Calculated properties

grain-boundary Ta in fcc Cu (Σ13 symmetric tilt, plane (431), axis [-111]), substituted for Cu, areal solute concentration 1.02 atoms/nm² | LAK + Landauer transport (remark: the same calculation in r2SCAN missed its lab check on pure metals' clean boundaries; may not be converged) | specific resistance added to the clean boundary's: 0.184 fΩ m² | specific resistance: 0.330 fΩ m² | mean electron reflection probability: 27.6 % | Landauer conductance per area: 0.8363 ×10¹⁵ S/m²
Ag at the grain boundary of a Σ3 (112)[1-10] symmetric tilt bicrystal of fcc Ir, substituted for Ir, areal solute concentration 1.38 atoms/nm² | PBEsol + SOC + Landauer transport (remark: the same calculation in r2SCAN missed its lab check on pure metals' clean boundaries; may not be converged) | specific resistance added to the clean boundary's: 0.021 fΩ m² | specific resistance: 0.622 fΩ m² | mean electron reflection probability: 54.2 % | Landauer conductance per area: 0.8708 ×10¹⁵ S/m²
W at the Σ9 (221)[1-10] symmetric tilt grain boundary in fcc Rh, substituting for Rh, 1.15 solute atoms per nm² | r2SCAN + Landauer transport (remark: this method missed its lab check on pure metals' clean boundaries; may not be converged) | specific resistance added to the clean boundary's: 0.047 fΩ m² | specific resistance: 0.451 fΩ m² | mean electron reflection probability: 50.4 % | Landauer conductance per area: 1.118 ×10¹⁵ S/m²